Simulation summary

Ca on Zr's site next to Cl on O's site in monoclinic ZrO2 (P21/c) (charge -2, spin 1/2, on the O site with 3 Zr at a mean 2.09 Å, about C1 symmetry, nucleus: Zr with 6 O at 2.05 to 2.29 Å and 1 Cl at 2.47 Å, with the most spin) was studied in HSE06 (remark: hardly checked against measurements for such a metal; much of the isotropic part may be the PAW potential's error; the isotropic part is numerically unsure by about 3 MHz; the orbital term is left out, and may be large; the isotropic part lacks core polarization), where its isotropic component of the ⁹¹Zr hyperfine tensor equals 55.7 MHz.